Simulation summary

According to r2SCAN meta-GGA, an O atom (bonded to 2 In and 1 Ga; 2.39 Å from the defect) at an O vacancy (charge +2; the missing O was bonded to 1 In, 1 Ga and 1 Zn; nearest metals Ga at 2.0 Å, Zn at 2.1 Å, In at 2.3 Å, Ga at 2.6 Å and Ga at 3.3 Å) in low-density a-InGaZnO$_{4}$ (ρ = 5.53 g/cm³) (remark: such values missed their lab check; a learned potential made the glass; includes a lasting rearrangement of the glass) has a ¹⁷O C_Q of 5.65 MHz and an EFG asymmetry parameter η of 0.36.